First-principles data

DFT (r2SCAN) predicts that the S interstitial in ScFeB4 (#55) has a S binding energy (one added atom) of -6.25 eV, a change in cell volume induced by one extra sulfur atom of 17.2 Å3 and a net cell magnetic moment change ΔM for one added S atom of 2.2 μ_B. DFT (r2SCAN) gives the S interstitial in L13 Pt3Cu a S binding energy (one added atom) of -2.14 eV, a change in cell volume induced by one extra sulfur atom of 15.8 Å3 and a net cell magnetic moment change ΔM for one added S atom of 0.00 μ_B. DFT-PBEsol predicts that the S interstitial in TiV2C2 (#71) has a S binding energy (one added atom) of 0.95 eV, a change in cell volume induced by one extra sulfur atom of 9.1 Å3 and a net cell magnetic moment change ΔM for one added S atom of 0.00 μ_B. DFT (r2SCAN) predicts that interstitial S in TiPtSi (Pnma) has a S binding energy (one added atom) of -3.34 eV, a change in cell volume induced by one extra sulfur atom of 19.4 Å3 and a net cell magnetic moment change ΔM for one added S atom of 0.00 μ_B. DFT (r2SCAN) gives the S interstitial in MgRu2O6 (#136) (remark: with the framework broken) a S binding energy (one added atom) of -0.12 eV. DFT (r2SCAN) gives interstitial S in Ti8GaC4 (I4/m) a S binding energy (one added atom) of 1.48 eV, a change in cell volume induced by one extra sulfur atom of 16.5 Å3 and a net cell magnetic moment change ΔM for one added S atom of 0.00 μ_B. r²SCAN+rVV10 gives the S interstitial in ordered In0.875Al0.125P (#216) a S binding energy (one added atom) of -0.65 eV, a change in cell volume induced by one extra sulfur atom of 21.5 Å3 and a net cell magnetic moment change ΔM for one added S atom of 0.00 μ_B. DFT (r2SCAN) predicts that the S interstitial in Ta2GaC MAX phase has a S binding energy (one added atom) of -1.64 eV, a change in cell volume induced by one extra sulfur atom of 17.1 Å3 and a net cell magnetic moment change ΔM for one added S atom of 0.00 μ_B. DFT (r2SCAN) gives the S interstitial in Co4Ni3 (#176) a S binding energy (one added atom) of -2.33 eV, a change in cell volume induced by one extra sulfur atom of 19.3 Å3 and a net cell magnetic moment change ΔM for one added S atom of -0.79 μ_B. DFT (r2SCAN) gives interstitial S in HfTi2N2 (Immm) a S binding energy (one added atom) of 1.42 eV, a change in cell volume induced by one extra sulfur atom of 9.4 Å3 and a net cell magnetic moment change ΔM for one added S atom of 0.00 μ_B. r²SCAN+U predicts that the S interstitial in distorted infinite-layer CaFeO2 (remark: with one O atom pushed out of its site, with the framework broken) has a S binding energy (one added atom) of -1.19 eV. DFT (r2SCAN) predicts that the S interstitial in FeCo4Ga (#12) (remark: with the framework broken) has a S binding energy (one added atom) of -2.52 eV. DFT (r2SCAN) predicts that the S interstitial in ordered Hf0.5Zr0.5O2 (#14) has a S binding energy (one added atom) of -4.06 eV, a change in cell volume induced by one extra sulfur atom of 8.5 Å3 and a net cell magnetic moment change ΔM for one added S atom of 0.00 μ_B. DFT (r2SCAN) gives the S interstitial in Nb2Mo2AlC3 (#194) (remark: for that concentration alone, with the framework broken) a S binding energy (one added atom) of 0.28 eV. DFT (r2SCAN) gives the S interstitial in ScNiP (#62) a S binding energy (one added atom) of -2.34 eV, a change in cell volume induced by one extra sulfur atom of 21.7 Å3 and a net cell magnetic moment change ΔM for one added S atom of 0.00 μ_B. DFT (r2SCAN) predicts that the S interstitial in Ti2NbGe2 (#127) has a S binding energy (one added atom) of 0.87 eV, a change in cell volume induced by one extra sulfur atom of 15.5 Å3 and a net cell magnetic moment change ΔM for one added S atom of 0.00 μ_B. DFT (r2SCAN) gives the S interstitial in Cu13Ge2 (#2) (remark: with the framework broken) a S binding energy (one added atom) of -1.75 eV. DFT (r2SCAN) gives the S interstitial in AlHf4N3 (#194) a S binding energy (one added atom) of -0.15 eV, a change in cell volume induced by one extra sulfur atom of 13.5 Å3 and a net cell magnetic moment change ΔM for one added S atom of 0.00 μ_B. r²SCAN+rVV10 gives the S interstitial in GaGe2Sb (#122) (remark: with the framework broken) a S binding energy (one added atom) of -0.73 eV. DFT (r2SCAN) predicts that the S interstitial in Y4CoGa12 (#229) (remark: with the framework broken) has a S binding energy (one added atom) of -0.57 eV. DFT (r2SCAN) gives the S interstitial in HfAl4C4 (#164) a S binding energy (one added atom) of -2.96 eV, a change in cell volume induced by one extra sulfur atom of 20.8 Å3 and a net cell magnetic moment change ΔM for one added S atom of 0.00 μ_B. DFT (r2SCAN) gives a S interstitial in Sc2AsS (#166) a S binding energy (one added atom) of -1.77 eV, a change in cell volume induced by one extra sulfur atom of 36.7 Å3 and a net cell magnetic moment change ΔM for one added S atom of 0.00 μ_B. DFT (r2SCAN) predicts that the S interstitial in Ti2NbSn (#63) has a S binding energy (one added atom) of 0.95 eV, a change in cell volume induced by one extra sulfur atom of 18.6 Å3 and a net cell magnetic moment change ΔM for one added S atom of 0.00 μ_B. DFT (r2SCAN) gives interstitial S in SrZnO2 (Pnma) a S binding energy (one added atom) of -1.72 eV, a change in cell volume induced by one extra sulfur atom of 21.0 Å3 and a net cell magnetic moment change ΔM for one added S atom of 0.00 μ_B.